Calculated properties

orthorhombic Cd2SiO4 (Pnma, #62) was studied in r2SCAN meta-GGA, where its volume equals 13.1 Å³ per atom.

Within r2SCAN meta-GGA, orthorhombic Zn2VO4 (211) (Imma, #74) (remark: may be polar) is found to have a surface energy of 1.07 J/m².